Calculated properties

LAK on r²SCAN geometries gives a Zn atom (bonded to 4 O; 2.54 Å from the defect) at interstitial H (charge +1; as a hydroxyl; nearest metals Ga at 2.4 Å, Zn at 2.5 Å, Zn at 2.6 Å, Ga at 2.7 Å and Ga at 3.0 Å) in amorphous gallium zinc oxide with an atomic Ga:Zn ratio of 2:1 (remark: such values missed their lab check; a learned potential made the glass; includes a lasting rearrangement of the glass) a zinc-67 quadrupolar coupling C_Q of 22.3 MHz. PBEsol on HSE06 geometries gives the (N(i) + Ti(Si)) complex in 4H-silicon carbide (#186) (4H polytype, charge +2, spin 1/2, on the quasi-cubic site of Si, about Cs symmetry, nucleus: Ti with 5 C at 1.96 to 2.79 Å, 1 N at 2.15 Å and 2 Si at 2.64 Å, part of the defect, 2.15 Å from the atom with the most spin) (remark: transition-metal guests' couplings missed their lab check) an isotropic hyperfine parameter a for ⁴⁷Ti of 1.94 MHz and an axial component of the ⁴⁷Ti hyperfine tensor, (A∥ − a_iso)/2 of 0.62 MHz. RPBE at r²SCAN's lattice predicts that the (H(i) + Nb(Hf)) complex in monoclinic hafnium oxide (charge -1, C1 symmetry, local vibrational mode: the 3rd highest of 3) has a harmonic frequency of 957 1/cm. rev-vdW-DF2 gives the band of the Si-O stretch of OH bonded to Si (mixed with the bend of OH bonded to Si; motion of the slab's own bonds; the lower in wavenumber of 2 such; one mode per cell) at the reacting site after the step O-H* + Hf(MeCp)2Me(OMe) → O-Hf(MeCp)2Me* + MeOH on hydroxylated α-cristobalite SiO2(101) (single silanols, 4.9 OH/nm²) (cell area 1.6 nm²) (remark: such values missed their lab check in r2SCAN+rVV10; the product may have lower forms) a harmonic vibrational frequency of 896 1/cm. HSE06 hybrid DFT predicts that Hf on Y's site next to a vacancy of Y in cubic Y2O3 (Ia-3) (in its lowest form at each charge) (remark: not checked against measurements) has a change in defect formation energy at -1.5% volumetric strain under hydrostatic deformation, charge state -2, Fermi level at the VBM of 33 meV, a change in defect formation energy at +1.5% volumetric strain under hydrostatic deformation, charge state -2, Fermi level at the VBM of -44 meV, a change in defect formation energy at -2% biaxial strain in the (001) plane, most favorable orientation, charge state -2, Fermi level at the VBM of -124 meV, a change in defect formation energy at +2% biaxial strain in the (001) plane, most favorable orientation, charge state -2, Fermi level at the VBM of -276 meV, a strain-induced shift in formation energy for the lowest-energy defect orientation, uniaxial stress along [110], -1% strain, q = -2, E_F = E_VBM of -63 meV and a strain-induced shift in formation energy for the lowest-energy defect orientation, uniaxial stress along [110], +1% strain, q = -2, E_F = E_VBM of -84 meV. r²SCAN+rVV10 predicts that a gain peak (mostly the C-H stretch of CH3 bonded to Ru and Si; the lower in wavenumber of 2 such) in the infrared difference spectrum (after less before, reacting groups only, field normal to the surface, 20 cm-1 line width) of the step SiHMe3 → SiMe3* + H* on pristine Ru(0001) slab (cell area 1.0 nm²) (remark: not checked against measurements; the product may have lower forms) has an IR intensity gain per cell, expressed as a single line of equal peak height of 1.5 km/mol. r2SCAN meta-GGA gives an In atom (bonded to 6 O; 3.42 Å from the defect) at an O vacancy (charge +2; the missing O was bonded to 1 In, 1 Ga and 1 Zn; nearest metals In at 2.1 Å, Ga at 2.1 Å, Zn at 2.4 Å, In at 3.2 Å and Ga at 3.3 Å) in amorphous In-Ga-Zn oxide (In:Ga:Zn = 3:1:1) (remark: such values missed their lab check, which had only other elements; a learned potential made the glass; the sign means little, as η is near 1) an indium-115 quadrupolar coupling C_Q of 140 MHz and a quadrupolar asymmetry of 0.99. r2SCAN meta-GGA gives N on P's site next to O on P's site in zinc-blende InP (F-43m) (charge +1, Cs symmetry, local vibrational mode: the 3rd highest of 6, shared by the defect's N and O) (remark: the structure may be metastable in r2SCAN) a harmonic frequency of 399 1/cm, an ω_harm (64-site cell, 1 k-point) of 397 1/cm, a harmonic vibrational frequency with the defect's ¹⁴N replaced by ¹⁵N of 394 1/cm and a harmonic wavenumber after ¹⁶O → ¹⁸O isotopic substitution of the defect's oxygen of 396 1/cm. rev-vdW-DF2 gives Hf substituting for one Ni atom 1.7 Å beneath the (100) surface of ferromagnetic Ni a perpendicular height of hafnium measured from the outermost atoms of the clean surface of -1.57 Å, a shift of Hf from its lattice site of 0.12 Å, a Hf–Ni nearest-neighbour distance of 2.51 Å, a Bader effective charge of Hf of 1.39 e, a change in slab magnetic moment of -3.7 μ_B and a max. host atom displacement of 0.19 Å. optB86b-vdW on r²SCAN geometries gives vacancy-mediated beryllium diffusion in cubic molybdenum (#229) (Mo-site substitutional–vacancy pair, vacancy also on the Mo site) (remark: not checked against measurements) a migration barrier in all three dimensions of 1.09 eV, a highest saddle-point energy for solute jumps, relative to the most stable solute–vacancy pair of 0.39 eV and a vacancy–solute binding energy, positive for attraction of -0.07 eV. HISS predicts that In on Si's site next to Pt on Si's site in diamond cubic Si (Fd-3m) (net spin 1 μB at charge 0 and 0 μB at charge -1) (remark: such values missed their lab check) has an E_em^vert (e⁻ capture, initial q = 0) of 0.39 eV, a vertical defect-to-conduction-band transition energy, initial charge -1 of 0.76 eV, a photon energy of vertical emission on hole capture at charge -1, if radiative of 0.66 eV and a vertical photoionisation energy for hole release from charge state 0 of 1.03 eV. r²SCAN on HSE06 geometries predicts that the (C(O) + C(O)) complex in ordered Hf0.5Zr0.5O2 (#7) (polar orthorhombic phase, Hf and Zr in alternate (001) planes, charge -1, spin 1/2, on the O site with 2 Hf and 2 Zr at a mean 2.19 Å and the O site with 2 Hf and 2 Zr at a mean 2.19 Å, about C1 symmetry, nucleus: O with 2 Hf at 2.06 to 2.13 Å and 1 Zr at 2.16 Å, 4.56 Å from the atom with the most spin) (remark: this charge is never the stable one; in a test radical the isotropic part was over 25% off the all-electron value) has a Fermi contact hyperfine coupling a_iso of ¹⁷O of -6.96 MHz and a ¹⁷O anisotropic HFCC A_aniso (A∥ = A_iso + 2A_aniso) of -1.30 MHz. r2SCAN meta-GGA predicts that trigonal Al3Ni2 (#164) (D513, tensile strain along [2-1-10], remaining stresses relaxed) (remark: past the first instability in r2SCAN) has a lowest phonon frequency at 17.5% tensile strain (small-supercell wavevectors, translational modes excluded, negative if imaginary) of -2.04 THz and a lowest phonon frequency at 20% tensile strain (small-supercell wavevectors, translational modes excluded, negative if imaginary) of -2.98 THz. rev-vdW-DF2 gives an ordered monolayer of the phosphonic acid C12H24F3O3P (R-PO(OH)2 → RPO3H* + ½ H2, R = 12,12,12-trifluorododecyl) on bare Co(0001) (3.81 molecules per nm², 1 per cell) (remark: not checked against measurements; uncertain by about 0.2 μB) a m_spin(coated FM slab) − m_spin(uncoated FM slab) of 0.0 μB per molecule. HSE06 hybrid DFT predicts that Hf on Al's site next to Si on Al's site in theta-Al2O3 (C2/m) (charge -1, spin 1/2, on the Al site with 4 O at a mean 1.77 Å and the Al site with 6 O at a mean 1.93 Å, about Cs symmetry) has a summed spin population Σρ(Al) of 0.36 electrons, a summed spin population Σρ(Hf) of 0.31 electrons, a summed spin population Σρ(O) of 0.33 electrons and a summed spin population Σρ(Si) of 0.01 electrons. DD-PBE0 on HSE06 geometries gives the (Li(Al) + Ga(Al)) complex in aluminum nitride (charge 0, spin 1, about Cs symmetry, nucleus: Al with 4 N at 1.87 to 1.91 Å, 4.62 Å from the atom with the most spin, mean of 2 alike) a ²⁷Al nuclear quadrupole coupling constant (NQCC) of 5.17 MHz and an atomic spin population (Voronoi partitioning) of -0.003 electrons. HSE06 on r²SCAN geometries gives an O atom (bonded to 3 Ga; 3.54 Å from the defect) at interstitial H (charge -1; as a hydroxyl; nearest metals Ga at 2.4 Å, Ga at 2.6 Å, Ga at 3.0 Å, Ga at 3.4 Å and Ga at 3.4 Å) in am-Ga2O3 (remark: such values missed their lab check; a learned potential made the glass; metals trap two of the electrons; includes a lasting rearrangement of the glass) a ¹⁷O NMR quadrupolar coupling parameter C_Q of 5.92 MHz. RPBE//rev-vdW-DF2 predicts that SiH3Cl adsorbed on a PtSi(011) slab (axes b < a < c), Si-terminated and precovered with 17.7 Pt per nm² (surface cell area 1.58 nm²) (remark: the same calculation in rev-vdW-DF2 missed its lab check on clean surfaces; an adsorbed state may be short-lived; it may split as it lands) has an adsorption energy (negative values indicate binding) of 0.21 eV. r2SCAN meta-GGA gives Al on La's site next to a vacancy of La in hexagonal La2O3 (P-3m1) (charge -3) a net Bader charge of one oxygen atom located 1.3 Å from the centre of the defect of -1.47 e, a net Bader charge of one oxygen atom located 1.9 Å from the centre of the defect of -1.52 e, an O Bader charge (mean of 2 atoms, 2.9 Å from defect centre) of -1.52 e, an O Bader charge (mean of 2 atoms, 3.1 Å from defect centre) of -1.33 e, a La Bader charge (mean of 2 atoms, 3.2 Å from defect centre) of 2.07 e and an O Bader charge (mean of 2 atoms, 3.6 Å from defect centre) of -1.41 e. LDA on PBEsol geometries gives randomly placed Si vacancies in V3Si (Pm-3n) (6.2 per 100 lattice sites, or 25% of the Si sites, begun with parallel moments) (remark: many defects may have changed form on relaxing) a N(E_F) of 1.2 states/(eV atom). r²SCAN+rVV10 predicts that the reaction Si-O + HBr → Si-Br + H-O of one molecule with one Si-O bond in H-free amorphous silicon oxycarbide with 9 at.% C (Si42C10O64 model) (product of attack on Si bonded to 3 O and 1 C at one representative 1.66 Å bond, displacing O bonded to 2 Si at 129° to that bond) (remark: the glass is a bond-switching model; the attacked bond doesn't fully break) has a d(Si–O) between the attacked and leaving atoms of 1.87 Å, a d(Si–Br) between the attacked atom and the Br from the molecule of 2.36 Å, an internuclear distance r from the transferred H to the Br of the attacking molecule of 2.91 Å and an interatomic distance between the departing O and the migrating H of 1.01 Å. r²SCAN molecular dynamics gives the recoil ejection of O from the surface of initially clean TiN(100) with 8.4 O atoms added per nm² (outermost O atom with 2 O-Ti bonds to the surface, recoil along the outward surface normal, 0.71 nm² cell, 0 K) (remark: not checked against measurements) an E_th for recoil ejection of 10.5 eV and an E_th(recoil)/E_removal(frozen atoms) of 1.20. HSE06 on r²SCAN geometries gives an O atom (bonded to 2 In and 2 Zn; 3.59 Å from the defect) at interstitial H (charge -1; as H on metal; nearest metals Zn at 1.9 Å, In at 1.9 Å, Zn at 2.1 Å, Zn at 2.2 Å and In at 3.4 Å) in amorphous multicomponent oxide with In, Ga and Zn cations in a mole ratio of 2:1:3 (remark: such values missed their lab check; a learned potential made the glass; usually not the lowest form at this charge; includes a lasting rearrangement of the glass) a ¹⁷O NMR quadrupolar coupling parameter C_Q of 3.39 MHz. r²SCAN+rVV10 gives a neutral Se atom on P's site in H-covered, 2×2-reconstructed GaP(001) surface (every dimer bearing a single H, lateral cell area of 1.18 nm²) a mean distance from Se in the third atomic layer to its bonded host neighbours of 2.59 Å, an average Se–host bond length in the fifth layer of 2.53 Å, a mean length of the Se atom's bonds to the host (in the seventh atomic layer) of 2.54 Å and an average length of the Se–host bonds in the ninth atomic layer of 2.52 Å.